Computed values

HISS + transition-state theory with a kT/h prefactor gives V_O near the a-Al$_{2}$O$_{3}$/a-InGaZn$_{4}$O$_{7}$ interface (1.0 Å into the amorphous InGaZn4O7 from interface 1, total charge +2, reaction: H in the O vacancy + H on a nearby anion → the vacancy + H2) (remark: one path at one site in one model; not checked against measurements) a lg(k$_{f}$/s⁻¹), ZPE-corrected, at 125 °C of 1.9, a lg(k$_{f}$/s⁻¹), ZPE-corrected, at 400 °C of 6.6, a log10 k$_{r}$ (s⁻¹, ZPE-corrected, T = 125 °C) of 4.1 and a log10 k$_{r}$ (s⁻¹, ZPE-corrected, T = 400 °C) of 7.9. r2SCAN+rVV10 + transition-state theory with a kT/h prefactor predicts that a Si dangling bond (three O back bonds) near the SiO$_{2}$/Si(001) interface (model 4) (3.3 Å into the amorphous SiO2 from interface 1, total charge 0, reaction: Si• + H2 → Si-H + H) (remark: one path at one site in one model; the same calculation in HSE06 missed its lab check) has a lg(k$_{f}$/s⁻¹), ZPE-corrected, at 125 °C of 7.8 and a lg(k$_{f}$/s⁻¹), ZPE-corrected, at 400 °C of 10.1.